Computed values

Task: estimate the r²SCAN result for LiLaSn₂ [Cmcm, #63].
Answer: optical absorption per unit volume of a small spherical particle in water between 400 and 700 nm 14 μm²/μm³ and optical absorption per unit volume of a small spherical particle in water between 700 and 1350 nm 5.5 μm²/μm³

Q: What does r²SCAN give for YHfZn₁₇ [R3m, #160]?
A: The optical absorption per unit volume of a small spherical particle in water between 400 and 700 nm is 8.7 μm²/μm³ and the optical absorption per unit volume of a small spherical particle in water between 700 and 1350 nm is 4.2 μm²/μm³.

Q: What does r²SCAN+rVV10 give for Sr₂Au₃ZnSb₄ [P4̄m2, #115]?
A: The optical absorption per unit volume of a small spherical particle in water between 400 and 700 nm is 15 μm²/μm³ and the optical absorption per unit volume of a small spherical particle in water between 700 and 1350 nm is 6.9 μm²/μm³.

Task: estimate the r²SCAN result for Sc3NiAl2 [P4/mmm].
Answer: optical absorption per unit volume of a small spherical particle in water between 400 and 700 nm 15 μm²/μm³ and optical absorption per unit volume of a small spherical particle in water between 700 and 1350 nm 5.4 μm²/μm³